{"formula": "C1 Ge1 Pb1 Te1", "case": "two-dimensional structure, ε_biax = +2% in plane", "xc": "rSCAN", "density of electronic states g(E) within roughly 0.2 eV on either side of the Fermi level [states/eV per atom]": 0.233, "mean normal membrane stress (tension positive) [N/m]": 4.420}
{"formula": "TaNb2C3", "sg": "Immm", "case": "+2% biaxial strain in the (001) plane, other dimensions held", "xc": "PW91", "density of electronic states g(E) within roughly 0.2 eV on either side of the Fermi level [states/eV per atom]": 0.361, "E_strained − E_unstrained [meV/atom]": 20.09, "average in-plane stress (tensile positive) [GPa]": 13.55}
{"formula": "S2 Sn1 Zn1", "sg": "P4/nmm", "case": "pressure: 2 GPa", "xc": "LDA", "density of electronic states g(E) within roughly 0.2 eV on either side of the Fermi level [states/eV per atom]": 0.227}
{"formula": "Ga1 In1 O3", "sg": "Pm-3m", "xc": "PBE", "remark": "doubtful", "density of electronic states g(E) within roughly 0.2 eV on either side of the Fermi level [states/eV per atom]": 0.373}
{"formula": "tin arsenide", "sg": "Fm-3m", "case": "cell parameters taken from SnSb", "xc": "r2SCAN+rVV10", "density of electronic states g(E) within roughly 0.2 eV on either side of the Fermi level [states/eV per atom]": 0.398, "Fermi-surface average of v_F [10⁵ m/s]": 12.65}
{"formula": "Cr2 Pt1 Se2 Te4", "sg": "P3m1", "case": "(0001) in-plane biaxial strain of -1.5%", "xc": "rev-vdW-DF2", "density of electronic states g(E) within roughly 0.2 eV on either side of the Fermi level [states/eV per atom]": 0.424, "degree of spin polarisation around E_F [%]": 41.81, "largest local spin magnetic moment μ_spin [Bohr magnetons]": 2.769, "E_strained − E_unstrained [meV/atom]": 3.614, "average in-plane stress (tensile positive) [GPa]": -1.561}
{"formula": "ordered NiGe0.25Si0.75", "sg": "R3", "case": "(0001) in-plane biaxial strain of +0.5%", "xc": "PW91", "density of electronic states g(E) within roughly 0.2 eV on either side of the Fermi level [states/eV per atom]": 0.358}
{"formula": "B1 N2 Sb1", "sg": "P-6m2", "xc": "vdW-DF-cx", "density of electronic states g(E) within roughly 0.2 eV on either side of the Fermi level [states/eV per atom]": 0.418}
{"formula": "B3 Ru2", "sg": "P6_3/mmc", "xc": "LDA", "density of electronic states g(E) within roughly 0.2 eV on either side of the Fermi level [states/eV per atom]": 0.199}
{"formula": "Bi1 Fe1 Te2 Zr2", "sg": "P-4m2", "case": "(001) in-plane biaxial strain of -1.5%", "xc": "PBEsol", "density of electronic states g(E) within roughly 0.2 eV on either side of the Fermi level [states/eV per atom]": 0.850, "degree of spin polarisation around E_F [%]": -12.91, "largest local spin magnetic moment μ_spin [Bohr magnetons]": 2.382, "E_strained − E_unstrained [meV/atom]": 5.079, "average in-plane stress (tensile positive) [GPa]": -2.476}
{"formula": "N4 P1 Sc4 Ti1", "sg": "Cm", "case": "(100) in-plane biaxial strain of -1.5%", "xc": "PBEsol", "density of electronic states g(E) within roughly 0.2 eV on either side of the Fermi level [states/eV per atom]": 0.206, "E_strained − E_unstrained [meV/atom]": 6.891, "average in-plane stress (tensile positive) [GPa]": -5.951}
{"formula": "phosphorus", "sg": "Cmce", "case": "(010) in-plane biaxial strain of +2.4%", "xc": "PBE+D4", "density of electronic states g(E) within roughly 0.2 eV on either side of the Fermi level [states/eV per atom]": 0.037, "E_strained − E_unstrained [meV/atom]": 10.32, "average in-plane stress (tensile positive) [GPa]": 3.566}
{"formula": "Ti1 W1", "sg": "Cmmm", "case": "[010], [100] shear strain component = +3.6%", "xc": "PBEsol", "density of electronic states g(E) within roughly 0.2 eV on either side of the Fermi level [states/eV per atom]": 1.350, "Fermi-surface average of v_F [10⁵ m/s]": 4.132, "E_strained − E_unstrained [meV/atom]": 4.919, "shear stress component [GPa]": 2.826}
{"formula": "Cd3 Pd1", "sg": "Pm-3m", "case": "under uniaxial strain of +3% in the [001] direction", "xc": "revTPSS", "density of electronic states g(E) within roughly 0.2 eV on either side of the Fermi level [states/eV per atom]": 0.303, "Fermi-surface average of v_F [10⁵ m/s]": 11.75}
{"formula": "GaAlBi2", "sg": "P3m1", "case": "-4.5% uniaxial strain along [0001], other dimensions held", "xc": "r2SCAN+D3(BJ)", "density of electronic states g(E) within roughly 0.2 eV on either side of the Fermi level [states/eV per atom]": 0.030}
{"formula": "ordered Ta0.5Nb0.5MoSe4", "case": "two-dimensional structure", "xc": "GFN1-xTB (tight binding)", "density of electronic states g(E) within roughly 0.2 eV on either side of the Fermi level [states/eV per atom]": 0.650}